Simulation summary

harmonic transition-state theory on r2SCAN+rVV10//rev-vdW-DF2 predicts that decomposition of adsorbed Ir(CH2CHCH2)(CO) to adsorbed Ir(CH2CHCH2) and adsorbed CO on the Ir(111) surface (remark: the same calculation in rev-vdW-DF2 missed its lab check on barriers) has a log10 of the forward rate constant in s⁻¹ (200 °C) of 10.8, a log10 of the forward rate constant in s⁻¹ (300 °C) of 11.2, a log10 of the forward rate constant in s⁻¹ (400 °C) of 11.4 and a log10 of the backward rate constant in s⁻¹ (300 °C, per site at unit coverages) of 8.9.
HSE gives C on O's site next to interstitial H in monoclinic ZrO2 (space group P21/c) (in its lowest form at each charge) (remark: not checked against measurements) a relaxation volume (charge +1, Fermi level at the valence band top) of 2.4 Å³, a relaxation volume (charge +1, Fermi level at the conduction band bottom) of 1.9 Å³, a slope of the formation energy with tensile biaxial strain in the (001) plane (charge +1, Fermi level at the valence band top) of -96 meV/% and a slope of the formation energy with tensile strain under uniaxial stress along [100] (charge +1, Fermi level at the valence band top) of 0 meV/%.
r2SCAN ΔSCF on r2SCAN+rVV10 geometries predicts that a surface Hf atom (bonded to 6 O, and to O of the adsorbate; 1.8 Å below the adsorbate-free surface's top heavy atom) beside intact adsorbed MoO2Cl2 on hydroxylated m-HfO2(-111) slab with 2.3 singly coordinated and 2.3 bridge-bonded OH groups per nm² of surface (0.76 nm⁻² coverage) (remark: its lab check passed, but had no case like this; its calibration, in a metal, may not carry over; less sure for a transition metal in a compound) has a core-level Hf 4f7/2 binding energy (from the vacuum level of the adsorbate-free surface, calibrated to one measured line) of 21.41 eV.
rev-vdW-DF2 gives RuF3 adsorbed on Al-terminated RuAl(100) precovered with 11.2 F per nm² (1.07 nm² cell) (remark: the surface itself rearranges; the layer rearranges into a higher form than its reference, and a lower one may exist) a shortest bond from adsorbate Ru to surface Al of 2.50 Å, a shortest bond from adsorbate Ru to surface Ru of 2.91 Å, a shortest bond from adsorbate F to surface Al of 1.75 Å and a longest Ru-F bond length within the adsorbate of 2.12 Å.
ωB97M-V//PBE0-D3(BJ) gives the gas-phase reaction AlHBr2 → AlBr2 + H (remark: not checked against measurements) a reaction enthalpy at 298 K of 348.7 kJ/mol.
PBEsol on r2SCAN+rVV10 geometries gives anatase TiO2 with 1 Sc for Ti and 1 F for O in 8 formula units (lowest arrangement found, stress-free, space group Cmm2, the ideal anatase cell's axes a ≤ b) (remark: this method missed its lab check) an optical permittivity along a of 5.91, an optical permittivity along b of 6.37 and an optical permittivity along c of 5.77.
ωB97M-V//ωB97X-D3(BJ) gives gaseous SiO2 (name: silicon dioxide) a O 2p share of the orbital emptied by vertical ionization of 97 % and a root-mean-square radius of the orbital emptied by vertical ionization of 1.6 Å.
r2SCAN-D4/SMD//B3LYP-D4 gives the aqueous cleavage of the B-O bond of B(OH)2-OSi(OH)3 (a cluster model of borosilicate glass) by water (helped by ethylenediamine) (1 M etchant, 3 more waters treated explicitly, associative channel) (remark: this method missed its lab check) a Gibbs energy of the reactant complex relative to the separated reactants (25 °C) of -14.9 kJ/mol, a Gibbs energy of the first transition state relative to the separated reactants (B-O forms, 25 °C) of 22.0 kJ/mol, a Gibbs energy of the first intermediate relative to the separated reactants (adduct, 25 °C) of 16.7 kJ/mol, a Gibbs energy of the second intermediate relative to the separated reactants (adduct, 25 °C) of -22.8 kJ/mol, a Gibbs energy of the third transition state relative to the separated reactants (B-O breaks, 25 °C) of 19.1 kJ/mol and a Gibbs energy of the product complex relative to the separated reactants (25 °C) of -18.9 kJ/mol.
ωB97M-V//ωB97X-D3(BJ) predicts that the gas-phase dissociation MoCp(CO)2(NO)⁻ → Mo(CO)2(NO)⁻ + Cp (remark: not checked against measurements) has a dissociation energy at 0 K of 4.39 eV.
DD-r2SCAN predicts that Zn on a lattice site in diamond (C) (lowest-energy structure taken separately for each charge) has a transition level above valence band (-1/-2) of 3.17 eV, a pressure coefficient of the transition level's height above the valence band (-1/-2) of 2 meV/GPa and a pressure coefficient of the transition level's depth below the conduction band (-1/-2) of 3 meV/GPa.
PBEsol (partly with r2SCAN force constants) + T-matrix and Boltzmann transport predicts that Pb on Ge's site in zinc-blende GeSi (space group F-43m) (ordered model, neutral, 1e20 defects/cm³) (remark: the same calculation in r2SCAN missed its lab check; the real, disordered material conducts heat much less well) has a lattice thermal conductivity at 300 K (with only the defect's mass change) of 42.6 W/(m K) and a lattice thermal conductivity at 300 K (with only the defect's force-constant change) of 85.3 W/(m K).
ωB97M-V//PBE0-D3(BJ) gives the gas-phase reaction Mg(dmp)2 → Mg(dmp) + dmp (dmp: 3-dimethylaminopropyl) (remark: not checked against measurements) a bond dissociation enthalpy at 298 K of 334.3 kJ/mol, a Gibbs energy of reaction at 298 K and 1 bar of 268 kJ/mol, a Gibbs energy of reaction at 500 K and 1 bar of 221 kJ/mol and a Gibbs energy of reaction at 700 K and 1 bar of 175 kJ/mol.
HSE gives B on Ga's site next to a vacancy of Ga in wurtzite GaN (space group P63mc) (charge -2, spin 1/2, about C1 symmetry) a net spin on all the B atoms of -0.01 electrons, a net spin on all the Ga atoms of 0.00 electrons and a net spin on all the N atoms of 1.02 electrons.
RPBE//rev-vdW-DF2 predicts that dissociation of adsorbed Al(CH3)3Cl into Al(CH3)3* and Cl* on Al-terminated Al3Ti(110) (remark: this method puts whole depositions too far uphill) has a reaction energy (each species adsorbed separately) of -0.04 eV.
transition-state theory on r2SCAN+rVV10 predicts that the reaction Ta(NtBu)(NMe2)3 → Ta(NtBu)(NMe2)2* + NMe2* (Ta(NtBu)(NMe2)3 = (tert-butylimido)tris(dimethylamido)tantalum) on Mo (110), bare (in-plane cell area 1.12 nm², pressure of the gas 10 Pa) (remark: this method missed its lab check on sticking probabilities; the product can fall back, so it assumes a further step that takes 1 s) has a log10 of the net rate per site in s⁻¹, ignoring competing reactions (150 °C) of 4.1, a log10 of the net rate per site in s⁻¹, ignoring competing reactions (250 °C) of 4.0, a log10 of the net rate per site in s⁻¹, ignoring competing reactions (350 °C) of 3.7 and a log10 of the net rate per site in s⁻¹, ignoring competing reactions (450 °C) of 3.5.
PBEsol + Boltzmann transport gives PtIn2 (space group Fm-3m) (remark: the same calculation in r2SCAN missed its lab check) a phonon-limited resistivity at 295 K of 5.57 μΩ cm, a phonon-limited resistivity at 373 K of 7.10 μΩ cm and a phonon-limited resistivity at 673 K of 12.9 μΩ cm.